Computed values

Compound; Symmetry; Case; Theory; Total magnetic moment per atom [Bohr magnetons per atom]
RbTiSe₂; C2/c, monoclinic; -; hybrid DFT (HSE06); 0.25
(100) Fe₂Co₃Ni₄ surface; C2/m, monoclinic; film thickness 10.0 Å; hybrid DFT (HSE06); 1.76